Calculations on a sheet of V2PAsS6 (space group Cm) (2 layers) with PBE+D3(BJ) yield an average nearest-neighbor distance of 2.228 Å, a thickness excluding van der Waals radii of 9.282 Å and an avg. interlayer spacing of 6.096 Å.
Calculations on the (11-20) surface of Mg2PCl (space group P-6m2) (6.7 Å film) with DFT (r2SCAN) yield an average nearest-neighbor distance of 2.531 Å, a slab thickness between the outermost nuclei of 4.748 Å and a min. internuclear distance of 2.439 Å.
Calculations on the (100) surface of FeNbO4 (space group Cmmm) (13.0 Å film) with DFT (PBEsol) (remark: not the ground state) yield an average nearest-neighbor distance of 1.905 Å, a slab thickness between the outermost nuclei of 12.37 Å and a min. internuclear distance of 1.795 Å.
Calculations on a freestanding sheet of TiPd2Te4Se2 (space group P3m1, no. 156) (1L) with PBE+D3(BJ) yield an average nearest-neighbor distance of 2.653 Å, a thickness excluding van der Waals radii of 13.70 Å and an a of 3.845 Å.
With DFT (PBEsol), we obtain for the (0001) surface of CoIr2 (space group P-3m1) (6.4 Å film) an average nearest-neighbor distance of 2.537 Å, a slab thickness between the outermost nuclei of 4.035 Å and a min. internuclear distance of 2.537 Å.
Calculations on the (100) surface of ScTaB2 (space group Pmn2_1, no. 31) (film thickness 4.7 Å) with DFT (PBEsol) yield an average nearest-neighbor distance of 2.050 Å, a slab thickness between the outermost nuclei of 3.507 Å and a min. internuclear distance of 1.738 Å.
Calculations on the (100) surface of Ru5Rh (space group C2/m, no. 12) (film thickness 19.6 Å) with DFT (PBEsol) yield an average nearest-neighbor distance of 2.612 Å, a slab thickness between the outermost nuclei of 17.33 Å and a min. internuclear distance of 2.567 Å.
With DFT (PBE), we obtain for the (100) surface of ZnSiO3 (zinc metasilicate) (space group C2/m, no. 12) (film thickness 5.9 Å) an average nearest-neighbor distance of 1.729 Å, a slab thickness between the outermost nuclei of 5.921 Å and a min. internuclear distance of 1.646 Å.
With DFT (PBEsol), we obtain for the (110) surface of ScTaMnCo (space group P4mm, no. 99) (film thickness 10.8 Å) (remark: doubtful) an average nearest-neighbor distance of 2.530 Å, a slab thickness between the outermost nuclei of 9.072 Å and a min. internuclear distance of 2.444 Å.
With DFT (PBEsol), we obtain for a (001)-oriented slab of ordered PtGe0.5Si0.5 (thickness t ≈ 7 Å (ordered-cell indices), Pb substitution at the outermost Ge sites) an average nearest-neighbor distance of 2.442 Å, a thickness excluding van der Waals radii of 6.661 Å and a nearest-neighbour distance from a substitution site to the rest of the slab of 2.893 Å.
Calculations on the (110) surface of Co2PtCu (space group Pmmm, no. 47) (film thickness 8.4 Å) with DFT (PBEsol) yield an average nearest-neighbor distance of 2.449 Å, a slab thickness between the outermost nuclei of 6.488 Å and a min. internuclear distance of 2.354 Å.
Calculations on a freestanding sheet of BiSb3SeTe5 (space group Cm, no. 8) (layer count 2) with PBE+D3(BJ) yield an average nearest-neighbor distance of 3.004 Å, a thickness excluding van der Waals radii of 17.40 Å and an avg. interlayer spacing of 10.00 Å.
Calculations on the (010) surface of CoPtGeSi (space group Pmc21) (18.1 Å film) with DFT (PBEsol) yield an average nearest-neighbor distance of 2.311 Å, a slab thickness between the outermost nuclei of 16.65 Å and a min. internuclear distance of 2.259 Å.
Calculations on the (10-10) surface of CoTe (cobalt(II) telluride) (space group P6_3/mmc, no. 194) (film thickness 6.7 Å) with DFT (PBEsol) yield an average nearest-neighbor distance of 2.517 Å, a slab thickness between the outermost nuclei of 5.427 Å and a min. internuclear distance of 2.490 Å.
With DFT (PBE), we obtain for the (100) surface of AuCu2Sn (space group Ama2) (4.4 Å film) an average nearest-neighbor distance of 2.663 Å, a slab thickness between the outermost nuclei of 2.437 Å and a min. internuclear distance of 2.552 Å.
Calculations on the (111) surface of antifluorite lithium selenide (film thickness 6.9 Å) with DFT (PBEsol) yield an average nearest-neighbor distance of 2.548 Å, a slab thickness between the outermost nuclei of 4.841 Å and a min. internuclear distance of 2.528 Å.